First-principles data

PBEsol run on Cu2GeS3 (No. 36), substitutional indium impurity at the germanium site (In_Ge), site fraction 1/6 finished: substitution energy = -0.30 eV
HSE06 run on BaScAuSe3 (010) surface (No. 11), 6.1 Å thick film finished: mean distance to the nearest neighbour = 2.633 Å, distance between the film's outermost nuclei = 5.119 Å, shortest distance between two atoms = 2.456 Å
PBEsol run on RbGaCr2O8 (No. 12), substitutional strontium impurity at the rubidium site (Sr_Rb), site fraction 1/4 finished: theoretical widest gap near the Fermi level = 2.286 eV, theoretical gap between filled and empty levels = 0.000 eV
PET-OMat-S (machine-learned potential) run on NiCu4 (No. 139) finished: bulk modulus = 155 GPa
LDA run on CsRbK2OI2 (No. 107), neutral oxygen self-interstitial (O_i), 35 atoms/cell finished: theoretical widest gap near the Fermi level = 1.244 eV, theoretical gap between filled and empty levels = 1.244 eV
vdW-DF3-opt2 run on Ga7AlAsSb7 (No. 160), neutral missing antimony atom (V_Sb) (site 2 of 7), 48-atom supercell, elemental reference states (remark: doubtful: it includes the strain energy of another functional's geometry) finished: formation energy = 2.07 eV
r2SCAN run on Ag4SiSe4 (Cm) finished: lattice constant a = 9.115 Å, lattice constant b = 9.030 Å, lattice constant c = 6.654 Å, density = 6.269 g/cm³, mean distance to the nearest neighbour = 2.488 Å, β of the conventional cell = 131.4 °
r2SCAN run on Ni2PtF8 (001) surface (No. 12), 4.2 Å thick film (remark: not the ground state) finished: surface energy = 0.27 J/m²
WC run on B2 LaAg (110) surface, 10.6 Å thick film (remark: doubtful: it includes the strain energy of another functional's geometry) finished: surface energy = 0.84 J/m²
rev-vdW-DF2 run on ScCu5 (No. 216), neutral missing scandium atom (V_Sc), 48 atoms/cell finished: density of states within about 0.4 eV of the Fermi level = 0.530 states/eV per atom
r2SCAN run on KAlSe2 (No. 15) finished: formation energy = -1.33 eV per atom
RS-DDH run on orthorhombic LaGaO3 (Pnma), Al substituting for Ga, 1 in 8 finished: theoretical widest gap near the Fermi level = 6.010 eV, theoretical gap between filled and empty levels = 6.010 eV; vs lab value: undoped LaGaO3 (orthorhombic perovskite, Pnma): band gap 4.4 eV
HSE12 run on Cs2KI3 (No. 164) finished: theoretical band gap = 5.12 eV
r2SCAN-L run on V3Te (Pm-3n) finished: density of states within about 0.4 eV of the Fermi level = 0.665 states/eV per atom
HSE12 run on magnetite (Fe3O4) (Fd-3m), P substituting for O, 12.5% P finished: net spin moment of the cell = 17 μB, largest spin moment on one atom = 4.163 μB
HISS run on ZrFeP (No. 62) finished: theoretical band gap = 0.00 eV